formula & system & functional & remark & result \\
\hline
amorphous In-Ga-Zn oxide (In:Ga:Zn = 3:1:1) & O atom (bonded to 3 In and 1 Zn at 1.93 to 2.20 Å), defect-free, quenched sample 6 & r2SCAN with semicore states & such values missed their lab check; a learned potential made the glass & C_Q(¹⁷O) 2.45 MHz \\
interface model of orthorhombic Hf$_{0.5}$Zr$_{0.5}$O$_2$(100) on a-SiO$_2$ & O atom (bonded to 2 Si at 1.62 Å with an angle of 116°; 3.7 Å from the defect's centre; 1.7 Å into the amorphous SiO2 from the interface) at an O vacancy (charge +2; 0.6 Å into the amorphous SiO2 from the interface) in a stack & HSE06 ΔSCF & atoms' shifts narrowly missed their lab check; one small model of the interface; the alloy is an ordered stand-in; includes a wider rearrangement of the stack; atoms move off their sites & defect-induced shift in the O 1s binding energy of the same atom 2.41 eV \\
a-InGaZnO (In:Ga:Zn = 10:1:1) & O atom (bonded to 3 In; 3.83 Å from the defect) at interstitial H (charge -1; as a hydroxyl; nearest metals Ga at 2.7 Å, Zn at 2.7 Å, In at 2.8 Å, In at 3.0 Å and In at 3.2 Å) & LAK on r2SCAN geometries & such values missed their lab check; a learned potential made the glass; it may ionize in a larger cell; metals trap two of the electrons, and in HSE06 such forms are almost never as stable as charge +1; includes a lasting rearrangement of the glass; the sign means little, as η is near 1 & C_Q(¹⁷O) -4.41 MHz \\
gas-phase oxidative addition of Si$_2$H$_6$ to Mo(CH$_2$CHCHCH$_2$)$_2$ to form Mo(CH$_2$CHCHCH$_2$)$_2$(SiH$_3$)$_2$ & - & transition-state theory with Eckart tunneling on ωB97M-V//ωB97X-D3(BJ) & this method missed its lab check on rates; needs a change of spin, so may be far slower; may be far slower at low pressure; a path in another spin may be far faster & log₁₀ k$_∞$ at 100 °C (triplet PES, k$_∞$ in cm³ molec⁻¹ s⁻¹) -19.2; log₁₀ k$_∞$ at 200 °C (triplet PES, k$_∞$ in cm³ molec⁻¹ s⁻¹) -18.3; log₁₀ k$_∞$ at 300 °C (triplet PES, k$_∞$ in cm³ molec⁻¹ s⁻¹) -17.7; log₁₀ k$_∞$ at 400 °C (triplet PES, k$_∞$ in cm³ molec⁻¹ s⁻¹) -17.2 \\
A-La$_2$O$_3$ & substitutional Sb impurity at the La site, total spin moment of 0 μB in the 0 charge state and 1 μB in the -1 charge state & HSE06 & one charge is never the lowest (negative U); the host also self-traps holes; such values missed their lab check & luminescence band width at 0 K for capture of a hole by the defect with charge -1 0.47 eV \\
bare (111)-oriented palladium surface & surface Pd atom (bonded to 9 Pd, and to Ru of the adsorbate; 0.1 Å above the adsorbate-free surface's top heavy atom; one of 2 alike) beside intact adsorbed Ru(EtCp)2, 0.95 nm⁻² coverage & r2SCAN on r2SCAN+rVV10 geometries & partly dissociated, with a bond stretched by over 18% & ground-state Bader charge of Pd -0.10 e; final-state partial charge on Pd from Bader analysis, including the charge of the core hole 0.10 e; initial-state ΔBE(Pd 3d5/2) range across like atoms (max − min) 0.33 eV \\
CH$_3$OH(ads) → CH$_2$OH(ads) + H(ads) on Ru(10$\bar{1}$5) at a C$_2$H$_5$ precoverage of 5.9 nm⁻² & surface cell area 1.35 nm² & harmonic transition-state theory on r2SCAN+rVV10//rev-vdW-DF2 & the same calculation in rev-vdW-DF2 missed its lab check on clean surfaces' barriers; the layer rearranges into a higher form than its reference, and a lower one may exist; the layer rearranges into a lower form than its reference; the layer has a lower arrangement that the search missed; the barrier may be too high, as the path starts above the reactants' lowest state; the search may have missed a lower arrangement of the layer & base-10 logarithm of the per-site reverse rate constant in s⁻¹ at 300 °C and unit coverages 2.8 \\
a-InGaZnO (In:Ga:Zn = 1:4:1) & O atom (bonded to 1 In and 2 Ga; 2.76 Å from the defect) at interstitial H (charge -1; as H on metal; nearest metals Zn at 1.6 Å, Ga at 1.8 Å, Ga at 2.4 Å, Ga at 2.8 Å and Ga at 2.9 Å) & LAK on r2SCAN geometries & such values missed their lab check; a learned potential made the glass; usually not the lowest form at this charge; includes a lasting rearrangement of the glass & C_Q(¹⁷O) 4.94 MHz \\